First-principles data

formula, case, functional, remark, result
reaction MoH2Cp2* → MoHCp2* + H* on Si-terminated tetragonal MoSi2(112) precovered with 3.6 N(CH3)2 per nm², 1.65 nm² surface supercell, harmonic transition-state theory on r²SCAN+rVV10//rev-vdW-DF2, "the same calculation in rev-vdW-DF2 missed its lab check on clean surfaces' barriers; may be too fast, as any rise to the separated fragments isn't counted", log10 k_fwd (s⁻¹) at 200 °C 5.1; log10 k_fwd (s⁻¹) at 300 °C 6.5; log10 k_fwd (s⁻¹) at 400 °C 7.4
the reaction HCOOH* → CHOH* + O* on Ir(111) precovered with 1.9 (Cp) per nm², 1.61 nm² cell, harmonic transition-state theory on rev-vdW-DF2, this method missed its lab check on clean surfaces' barriers; the layer has a lower arrangement that the search missed, "log10 k_fwd (s⁻¹) at 200 °C 3.8; log10 k_fwd (s⁻¹) at 300 °C 5.2; log10 k_fwd (s⁻¹) at 400 °C 6.2; log₁₀(k_−1/s⁻¹), reverse step, per site with θ = 1 for each reacting adsorbate, T = 300 °C 6.9"
reaction Hf(N(CH3)2)4(NH2)* + H* → Hf(N(CH3)2)3(NH2)* + HN(CH3)2* on Hf/N-terminated HfN(100), -, harmonic transition-state theory on r²SCAN+rVV10//rev-vdW-DF2, the same calculation in rev-vdW-DF2 missed its lab check on barriers; a much lower path may exist, "log10(k_f/s⁻¹) at 200 °C, per site at unit coverages -10.9; log10(k_f/s⁻¹) at 300 °C, per site at unit coverages -6.7; log10(k_f/s⁻¹) at 400 °C, per site at unit coverages -3.7; log₁₀(k_−1/s⁻¹), reverse step, per site with θ = 1 for each reacting adsorbate, T = 300 °C -3.6"
H-elimination step Mo((CH3)3CN)2(N(CH3)2)2* → Mo((CH3)3CN)2(CH3NCH2)(N(CH3)2)* + H* on an Mo(110) surface carrying 14.3 Al atoms nm⁻², 1.75 nm² surface supercell, harmonic transition-state theory on optB88-vdW//rev-vdW-DF2, "the same calculation in rev-vdW-DF2 missed its lab check on clean surfaces' barriers; may be too fast, as any rise to the separated fragments isn't counted", log10 k_fwd (s⁻¹) at 200 °C 2.1; log10 k_fwd (s⁻¹) at 300 °C 4.1; log10 k_fwd (s⁻¹) at 400 °C 5.5; log10 of the reaction probability per gas-surface collision at 300 °C -1.1
reaction Pt(CH3)2(Cp)* → Pt(CH3)2* + (Cp)* on Pt(111), -, harmonic transition-state theory on r²SCAN+rVV10//rev-vdW-DF2, "the same calculation in rev-vdW-DF2 missed its lab check on barriers; an adsorbate's ring lies on the surface, and has nearly left its metal", log10 k_fwd (s⁻¹) at 200 °C 8.8; log10 k_fwd (s⁻¹) at 300 °C 9.6; log10 k_fwd (s⁻¹) at 400 °C 10.3
reaction Ru(EtCp)(dmpd)* → Ru(EtCp)* + dmpd* on Ru(10-15) precovered with 5.9 O per nm², "1.69 nm² cell, dmpd: 2,4-dimethylpentadienyl", harmonic transition-state theory on r²SCAN+rVV10//rev-vdW-DF2, "the same calculation in rev-vdW-DF2 missed its lab check on clean surfaces' barriers; the layer rearranges into a higher form than its reference, and a lower one may exist; the barrier may be far too high, as the path may not begin at the reactant's lowest pose; the search may have missed a lower arrangement of the layer; may be too fast, as any rise to the separated fragments isn't counted", log10 k_fwd (s⁻¹) at 200 °C 3.3; log10 k_fwd (s⁻¹) at 300 °C 5.0; log10 k_fwd (s⁻¹) at 400 °C 6.2
H-H bond scission in adsorbed H2 to give 2 H* on Rh(100), -, harmonic transition-state theory on optB88-vdW//rev-vdW-DF2, the same calculation in rev-vdW-DF2 missed its lab check on barriers; it probably has a faster way to split; no saddle was found on the path, "log10 k_fwd (s⁻¹) at 200 °C 12.6; log10 k_fwd (s⁻¹) at 300 °C 12.7; log10 k_fwd (s⁻¹) at 400 °C 12.8; log₁₀(k_−1/s⁻¹), reverse step, per site with θ = 1 for each reacting adsorbate, T = 300 °C 7.8; log10 of the reaction probability per gas-surface collision at 300 °C 0.0"
AlH(CH3)2Cl* + Cu* → Al(CH3)2Cl* + CuH* on θ-CuAl2(101) with mixed Al/Cu termination, -, harmonic transition-state theory on r²SCAN+rVV10//rev-vdW-DF2, the same calculation in rev-vdW-DF2 missed its lab check on barriers; a bond is so stretched that an adsorbate may be little more than its pieces; the saddle has no imaginary mode on a rigid slab, "log10(k_f/s⁻¹) at 200 °C, per site at unit coverages 7.1; log10(k_f/s⁻¹) at 300 °C, per site at unit coverages 8.0; log10(k_f/s⁻¹) at 400 °C, per site at unit coverages 8.7"
reaction Ru(EtCp)2* → Ru(EtCp)* + (EtCp)* on Al-terminated RuAl(100) precovered with 13.6 H per nm², 1.61 nm² surface supercell, harmonic transition-state theory on rev-vdW-DF2, "this method missed its lab check on clean surfaces' barriers; DFT didn't follow the whole path; may be too fast, as any rise to the separated fragments isn't counted", log10 k_fwd (s⁻¹) at 200 °C -0.9; log10 k_fwd (s⁻¹) at 300 °C 1.4; log10 k_fwd (s⁻¹) at 400 °C 3.0
the reaction Ni(CH2CHCH)* → Ni* + CH2CHCH* on Al-terminated NiAl(100), -, harmonic transition-state theory on RPBE//rev-vdW-DF2, -, "log10 k_fwd (s⁻¹) at 200 °C 8.0; log10 k_fwd (s⁻¹) at 300 °C 8.9; log10 k_fwd (s⁻¹) at 400 °C 9.5; log₁₀(k_−1/s⁻¹), reverse step, per site with θ = 1 for each reacting adsorbate, T = 300 °C 8.7"
SiCl4* dissociation to SiCl3* and Cl* on the Co/Si-terminated CoSi(100) surface at a preadsorbed PF3 coverage of 3.4 nm⁻², 1.17 nm² surface supercell, harmonic transition-state theory on RPBE//rev-vdW-DF2, "DFT didn't follow the whole path; may be too fast, as any rise to the separated fragments isn't counted; the reactant is unbound in this method, so this means little", log10 k_fwd (s⁻¹) at 200 °C 1.4; log10 k_fwd (s⁻¹) at 300 °C 3.2; log10 k_fwd (s⁻¹) at 400 °C 4.5
bond cleavage in Ta(NH)F5* yielding Ta(NH)F4* + F* on ε-TaN(10-11) terminated by N atoms, -, harmonic transition-state theory on optB88-vdW//rev-vdW-DF2, the same calculation in rev-vdW-DF2 missed its lab check on barriers, "log10 k_fwd (s⁻¹) at 200 °C 12.1; log10 k_fwd (s⁻¹) at 300 °C 12.3; log10 k_fwd (s⁻¹) at 400 °C 12.3; log₁₀(k_−1/s⁻¹), reverse step, per site with θ = 1 for each reacting adsorbate, T = 300 °C 1.1"
reaction Al(C2H5)2(EtCp)* → Al(C2H5)(EtCp)* + C2H5* on Al-terminated Ni2Al3(10-11), -, harmonic transition-state theory on r²SCAN+rVV10//rev-vdW-DF2, "the same calculation in rev-vdW-DF2 missed its lab check on barriers; an adsorbate's ring lies on the surface, and has nearly left its metal", "log10 k_fwd (s⁻¹) at 200 °C 3.8; log10 k_fwd (s⁻¹) at 300 °C 5.2; log10 k_fwd (s⁻¹) at 400 °C 6.2; log₁₀(k_−1/s⁻¹), reverse step, per site with θ = 1 for each reacting adsorbate, T = 300 °C 0.7"
reaction Ti(N(CH3)2)3(Cp)* → Ti(CH3NCH2)(N(CH3)2)2(Cp)* + H* on Si-terminated C54-TiSi2(111) precovered with 17.6 Ti per nm², 1.82 nm² surface supercell, harmonic transition-state theory on rev-vdW-DF2, "this method missed its lab check on clean surfaces' barriers; the program warned about an electronic state; an adsorbed state may be short-lived; may be too fast, as any rise to the separated fragments isn't counted", log10 k_fwd (s⁻¹) at 200 °C 10.7; log10 k_fwd (s⁻¹) at 300 °C 11.0; log10 k_fwd (s⁻¹) at 400 °C 11.2